Formula  Symmetry  Theory  Density [g/cm³]  Energy above competing phases [meV/atom]  Cohesive energy [eV/atom]
SrAlO2F  Pnma, No. 62  DFT-r2SCAN  3.95  57  5.94